Computed values

1. SnTeO₄ (Cmmm, No. 65), at 10 GPa: GW (G0W0 from PBE) calculated E_gap 1.28 eV